Calculated properties

[ωB97X-D3(BJ)] gas-phase protolysis Pt(acac)2 + CH3CH(CH3)OH → Pt(CH3CH(CH3)O)(acac) + Hacac, Hacac: acetylacetone (enol), acac: acetylacetonate (remark: a species has a lower, rearranged form): newly formed Pt–O bond distance in product 1 = 1.96 Å, Mayer bond order of the first product's new platinum–oxygen bond = 0.81, Pt Hirshfeld charge (first product) = 0.35 e
[ωB97X-D3(BJ)] gas-phase reaction Pt(CH3O)(CH3)(CO)2 + CH3OH → Pt(CH3O)2(CO)2 + CH4: newly formed Pt–O bond distance in product 1 = 1.95 Å, Mayer bond order of the first product's new platinum–oxygen bond = 0.74, Pt Hirshfeld charge (first product) = 0.41 e, new H–C bond length in the second product = 1.10 Å, Mayer's bond order for the new hydrogen-carbon bond in the second-listed product = 1.00